Computed values

Compound, Space group, Method, Result, expt.
Bi5ClSr8, I-4, r2SCAN shifted to the HSE06 gap + SOC, refractive index at long wavelengths 3.20; electronic permittivity 10.2; refractive index at 589 nm 3.54; birefringence at long wavelengths 0.090; birefringence at 589 nm 0.040; onset of direct absorption at 1 per μm 0.72 eV, -
As14Ba3, P21/c, r2SCAN+rVV10 shifted to the HSE06 gap, refractive index at long wavelengths 3.23; electronic permittivity 10.5; refractive index at 589 nm 4.12; birefringence at long wavelengths 0.161; birefringence at 589 nm 0.182; onset of direct absorption at 1 per μm 1.84 eV, -
AgCl6CsPb2, P1, r2SCAN shifted to the HSE06 gap + SOC, refractive index at long wavelengths 2.00; electronic permittivity 4.00; refractive index at 589 nm 2.10; birefringence at long wavelengths 0.064; birefringence at 589 nm 0.085; Abbe number 11, -
AgF6NiSc, P-31c, r2SCAN+U shifted to the HSE06 gap, refractive index at long wavelengths 1.53; electronic permittivity 2.35; refractive index at 589 nm 1.54; birefringence at long wavelengths 0.025; birefringence at 589 nm 0.026; Abbe number 61, -
Fr2FeF6, I4/mmm, r2SCAN+U shifted to the HSE06 gap, refractive index at long wavelengths 1.59; electronic permittivity 2.52; refractive index at 589 nm 1.64; birefringence at long wavelengths 0.049; birefringence at 589 nm 0.056; onset of direct absorption at 1 per μm 2.26 eV, -
AlBaO6Ru, P312, r2SCAN shifted to the HSE06 gap, refractive index at long wavelengths 2.42; electronic permittivity 5.87; refractive index at 589 nm 2.70; birefringence at long wavelengths 0.094; birefringence at 589 nm 0.387; onset of direct absorption at 1 per μm 1.83 eV, -
AuBr8Fe2Rb, P-1, r2SCAN+U+rVV10 shifted to the HSE06 gap, refractive index at long wavelengths 2.02; electronic permittivity 4.08; refractive index at 589 nm 2.23; birefringence at long wavelengths 0.105; birefringence at 589 nm 0.179; onset of direct absorption at 1 per μm 2.35 eV, -
CaIO6Y, P-31c, r2SCAN shifted to the HSE06 gap, refractive index at long wavelengths 1.81; electronic permittivity 3.26; refractive index at 589 nm 1.83; birefringence at long wavelengths 0.077; birefringence at 589 nm 0.081; Abbe number 46, -
CsK(SH)2, Pm, r2SCAN+rVV10 shifted to the HSE06 gap, refractive index at long wavelengths 1.70; electronic permittivity 2.89; refractive index at 589 nm 1.74; birefringence at long wavelengths 0.007; birefringence at 589 nm 0.015; Abbe number 27, -
O3Ti2, C2/m, r2SCAN+U shifted to the HSE06 gap, refractive index at long wavelengths 2.54; electronic permittivity 6.45; refractive index at 589 nm 2.93; birefringence at long wavelengths 0.208; birefringence at 589 nm 0.278; onset of direct absorption at 1 per μm 2.13 eV, "O3Ti2 (R-3c): electronic permittivity 27.7 (along c, IR reflectance oscillator fit)"
Li4NiPd3O8, C2/m, r2SCAN+U shifted to the HSE06 gap, refractive index at long wavelengths 2.59; electronic permittivity 6.70; refractive index at 589 nm 3.13; birefringence at long wavelengths 0.458; birefringence at 589 nm 1.028; onset of direct absorption at 1 per μm 2.10 eV, -
KNpCl5, C2/c, r2SCAN+rVV10 shifted to the HSE06 gap, refractive index at long wavelengths 1.72; electronic permittivity 2.98; refractive index at 589 nm 1.76; birefringence at long wavelengths 0.081; birefringence at 589 nm 0.091; Abbe number 30, -